According to scalar-relativistic PBE0, the Br + Sr system (two neutral atoms in free space) (state: lowest found, energy reference: free atoms) (remark: not checked against measurements) has an interaction potential at an internuclear distance of 0.3 Å of 8470.5 eV, an interaction potential at an internuclear distance of 0.35 Å of 5728.4 eV, an interaction potential at an internuclear distance of 0.4 Å of 3963.2 eV, an interaction potential at an internuclear distance of 0.45 Å of 2850.6 eV, an interaction potential at an internuclear distance of 0.5 Å of 2127.0 eV and an interaction potential at an internuclear distance of 0.6 Å of 1149.9 eV.
According to RPBE, an isolated Ru adatom on W(110) whose top layer contains Pt at a fraction of 1/4 (remark: the same calculation in r2SCAN+rVV10 missed its lab check on metal adatoms; the added element's arrangement is assumed) has an adatom adsorption energy E$_{ads}$ (gas-phase atom as zero, negative if bound) of -6.020 eV.
At the PBEsol level, migration of the Ni$_\text{Mo}$–V$_\text{Mo}$ pair in bcc Mo (path: the lowest for long-range travel) (remark: this method missed its lab check) shows a lowest principal value of the elastic dipole difference, saddle point minus orientation-averaged ground state (positive = expansive) of -4.5 eV, an intermediate principal value of the saddle-point elastic dipole tensor relative to the orientation-averaged ground state (positive = expansive) of 0.2 eV and a highest principal value of the activation elastic dipole tensor (saddle point minus orientation-averaged ground state, positive for expansion) of 1.2 eV.
According to DD-RSH-CAM, Ge on Al's site in zinc-blende AlAs [F-43m] (remark: a lower state may be missing; a charge may not be stable; a further charge may be stable; this method missed its lab check) has a q$_{min}$ (lowest stable charge state) of -1 e.
According to r2SCAN+rVV10, the reaction [C5H13O2Si]* + Ru(chd)(CO)3 → [C5H13O2Si]Ru(chd)(CO)2* + CO (Ru(chd)(CO)3 = tricarbonyl(1,3-cyclohexadiene)ruthenium) at a full inhibitor layer of trimethoxy(propyl)silane (bound by Si(nPr)(OMe)3 + H* → SiC5H13O2* + CH4O; 2.8 per nm²) on amorphous SiO$_{2}$ with 4.1 OH per 100 Å² of surface (A = 1.45 nm² per cell) (remark: not checked against measurements; an unconfirmed saddle; one patch of a glass that a learned potential made; the slab has a lower form) has a transition-state level, with the zero of energy at the separated reactants of 1.41 eV and an activation barrier from the adsorbed state of 2.02 eV.
At the HSE06 level, Sb on Si's site next to interstitial C in diamond cubic Si [Fd-3m] (charge +2, spin 1/2, about Cs symmetry, nucleus: C with 3 Si at 1.77 to 1.85 Å, part of the defect and with the most spin) shows a carbon-13 contact hyperfine coupling of 55.7 MHz, a ¹³C anisotropic hyperfine parameter b (A∥ = a + 2b) of 48.8 MHz, a spin density integrated over the atom's Voronoi cell of 0.546 electrons, a s-orbital spin population in the atom's PAW sphere of 0.017 electrons and a PAW-sphere p spin population of the atom of 0.278 electrons.
According to r2SCAN+rVV10, the reaction [C5H7O2]* + HfCp2Cl2 → Cl* + [C5H7O2]Hf(C5H5)2Cl* (HfCp2Cl2 = dichlorobis(cyclopentadienyl)hafnium) at a full inhibitor layer of acetylacetone (enol) (bound by Hacac → C5H7O2* + ½ H2; 2.5 per nm²) on bare Ru(0001) surface (A = 1.57 nm² per cell) (remark: an unconfirmed saddle) has a length of the reacting Hf–O bond in the transition-state structure of 3.11 Å, a length of the reacting Hf–Cl bond in the transition-state structure of 2.58 Å and a length of the reacting Cl–Ru bond in the transition-state structure of 2.60 Å.
According to HSE06, an O vacancy in amorphous InGaZnO4 of low density (5.24 g/cm³) (168-atom sample no. 8, Fermi level at the conduction band minimum, against ½O2) (remark: a learned potential made the glass; not checked against measurements) has an E$_{f}$ + E$_{m}$ (lowest formation energy, long-range migration barrier), q = +2 of 4.24 eV.
According to HSE06-D3(BJ)//r2SCAN+rVV10, the reaction MoCl5 → MoCl4* + Cl* (opening one of the surface's Si-N bonds) on amorphous Si$_{3}$N$_{4}$ slab terminated by F (4.3 per nm²) and NH (4.3 per nm²) (A = 1.16 nm² per cell) (remark: not checked against measurements; its edge-sharing tetrahedra may be unusually reactive; one patch of a glass that a learned potential made; the slab has a lower form) has a ΔE$_{rxn}$ (separated reactants → adsorbed products) of -1.06 eV.
According to r2SCAN on r2SCAN+rVV10 geometries, a surface N atom (bonded to 5 Ti, and to Mo of the adsorbate; level with the adsorbate-free surface's top heavy atom) beside intact adsorbed MoF6 on bare, unpassivated (100) TiN (θ = 0.86 nm⁻²) has a N Bader charge (ground state) of -1.71 e and a N Bader charge (core-hole state, incl. hole charge) of -1.45 e.
According to r2SCAN, a Ga atom (bonded to 4 O; to 5 O without the defect; 2.18 Å from the defect) at an O vacancy holding two H (charge +2; as one H on metal and a hydroxyl; the missing O was bonded to 1 In, 1 Ga and 2 Zn; nearest metals Zn at 1.8 Å, Zn at 2.0 Å, Ga at 2.2 Å, In at 2.9 Å and Zn at 3.3 Å) in amorphous mixed oxide of indium, gallium and zinc in the atomic proportions 2:1:2 (remark: such values missed their lab check; a learned potential made the glass) has a ⁷¹Ga quadrupolar coupling constant C_Q of 45.2 MHz and a η$_{Q}$ of 0.18.
At the r2SCAN on HSE06 geometries level, the (F$_\text{O}$ + N$_\text{O}$) complex in zincite (ZnO) (charge +1, spin 1/2, about Cs symmetry, nucleus: O with 4 Zn at 1.92 to 1.99 Å, 3.24 Å from the atom with the most spin, mean of 2 alike) shows a ¹⁷O NQCC of -0.62 MHz and a spin density integrated over the atom's Voronoi cell of 0.014 electrons.
According to r2SCAN, an O atom (bonded to 3 In; 3.77 Å from the defect) at an O vacancy holding two H (charge +2; as one H on metal and a hydroxyl; the missing O was bonded to 4 In; nearest metals In at 2.1 Å, In at 2.2 Å, In at 2.3 Å, In at 2.7 Å and In at 3.6 Å) in amorphous mixed oxide of indium, gallium and zinc in the atomic proportions 4:1:1 (remark: such values missed their lab check; a learned potential made the glass; includes a lasting rearrangement of the glass) has a ¹⁷O quadrupolar coupling constant C_Q of 5.23 MHz and a η$_{Q}$ of 0.26.
At the LAK on r2SCAN geometries level, a Ga atom (bonded to 5 O; 2.38 Å from the defect) at an O vacancy holding one H (charge -1; as H on metal; the missing O was bonded to 2 In and 1 Ga; nearest metals In at 2.0 Å, In at 2.3 Å, Ga at 2.4 Å, Ga at 3.0 Å and Zn at 3.5 Å) in amorphous In-Ga-Zn oxide (In:Ga:Zn = 3:1:2) (remark: such values missed their lab check; a learned potential made the glass; metals trap two of the electrons, and in HSE06 such forms are almost never as stable as charge +1) shows a ⁷¹Ga quadrupolar coupling constant C_Q of 21.4 MHz.
According to ωB97M-V//ωB97X-D3(BJ), electron-impact cracking of PtCl4 gas to PtCl3⁺ + Cl + 2e⁻ (remark: not checked against measurements) has a minimum energy thermochemically required for the reaction at 0 K of 11.71 eV.
According to rev-vdW-DF2, a (101)-oriented MoSi$_{2}$ surface [I4/mmm, No. 139] (outer planes as cut: Si/Si/Mo/Si at depths of 0.0/1.0/2.0/3.0 Å, axes: 3.2 × 3.2 × 7.9 Å) (remark: not checked against measurements) has a specific surface energy (at mid-range chemical potentials) of 2.82 J m⁻², a specific surface energy (Si-poor limit) of 3.14 J m⁻² and a specific surface energy (Si-rich limit) of 2.51 J m⁻².